| compound | case | functional | remark | open-circuit longitudinal sound velocity along the c axis [km s⁻¹] |
|---|---|---|---|---|
| beryllium-doped wurtzite ZnO (8.33% of cation sites) | (0001) growth plane, +3% biaxial strain, disorder represented by a single quasi-random Zn44Be4O48 supercell | LDA | not checked against measurements | 6.23 |
| wurtzite GaN with Be on 4.17% of the cation sites and Zr on 4.17% of the cation sites | stress-free, one quasi-random Ga44Be2Zr2N48 cell | PBEsol | not checked against measurements | 7.79 |
| wurtzite GaN with Mg on 8.33% of the cation sites and Si on 8.33% of the cation sites | (0001) film at +2% biaxial strain, one quasi-random Ga40Mg4Si4N48 cell | LDA | not checked against measurements | 7.95 |
| wurtzite-type ZnO containing Sc at 8.33% of cation sites and charge-balancing cation vacancies at 4.17% of cation sites | stress-free, Zn42Sc4O48 SQS supercell, one configuration | r2SCAN | not checked against measurements | 5.95 |
| wurtzite AlN:Mg,Hf (25 cation% Mg, 25 cation% Hf, substituted as whole cation columns along c) | unstrained Al24Mg12Hf12N48 supercell | HSE06 | - | 6.89 |
| calcium-doped wurtzite ZnO (25% of cation sites) | (0001) growth plane, -2% biaxial strain, disorder represented by a single quasi-random Zn36Ca12O48 supercell | PBEsol | not checked against measurements | 6.17 |
| Mg and Mo co-doped wurtzite GaN (37.5% and 12.5% of cation sites, respectively) | stress-free, Ga24Mg18Mo6N48 SQS supercell, one configuration | HSE06 | not checked against measurements | 6.42 |